Crystal	Symmetry	System	Method	Remark	Result
Mg3Pd2Ag3 intermetallic	P-62m	Cd_Mg defect, 1 out of 9	r2SCAN+rVV10	-	near-Fermi-level density of states (DOS, window half-width ≈ 0.4 eV) 0.311 states/eV per atom
Zr2Co3Al	P63/mmc	Pt substituting for Co, 5.56% Pt	HISS	doubtful: the average over energy may be far from the value at the Fermi level itself, and can even change the other way	near-Fermi-level density of states (DOS, window half-width ≈ 0.4 eV) 0.445 states/eV per atom
francium silver gold chloride Fr2AgAuCl6	I4/mmm	(100)-oriented surface, 7.2 Å slab	HSE06 hybrid DFT	-	γ_surf 0.09 J/m2
CsTe2O6	Fd-3m	V_Cs⁰ defect, 36-atom simulation cell	r2SCAN meta-GGA	-	near-Fermi-level density of states (DOS, window half-width ≈ 0.4 eV) 0.074 states/eV per atom
Mg3Y3Pt2Al intermetallic	P-62m	(10-10)-oriented surface, 12.9 Å slab	HSE06 hybrid DFT	doubtful: it includes the strain energy of another functional's geometry	γ_surf 1.23 J/m2
Ge3Si5	I-42m	-	SevenNet-l3i5 (machine-learned potential)	-	formation energy from the elements 0.01 eV per atom
NbAu4 intermetallic	R-3m	(0001)-oriented surface, 11.9 Å slab	BEEF-vdW	-	near-Fermi-level density of states (DOS, window half-width ≈ 0.2 eV) 0.505 states/eV per atom
strontium gold nitride Sr2AuN	P2_1/m	(010)-oriented surface, 7.8 Å slab	HSE06 hybrid DFT	-	electron affinity 2.66 eV
hafnium tantalum molybdenum germanide Hf4TaMo3Ge4	Pm	-	DFT (PBEsol)	-	formation energy from the elements -0.63 eV per atom
InCu3Au4Sn4 intermetallic	C2/m	(100)-oriented surface, 19.9 Å slab	DFT (PBEsol)	-	γ_surf 0.65 J/m2
V2Pd5 intermetallic	C2/c	(001)-oriented surface, 3.5 Å slab	HSE06 hybrid DFT	-	near-Fermi-level density of states (DOS, window half-width ≈ 0.2 eV) 0.342 states/eV per atom; spin polarisation of the electronic states near the Fermi level 33.41 %; largest on-site spin moment 2.301 Bohr magnetons
BaMg8Al4 intermetallic	I4/mmm	Ba_i⁰ defect, 52-site supercell, all Δμ = 0 relative to the elemental phases	r2SCAN+D3(BJ)+SOC	doubtful: it includes the strain energy of another functional's geometry	ΔEf 2.77 eV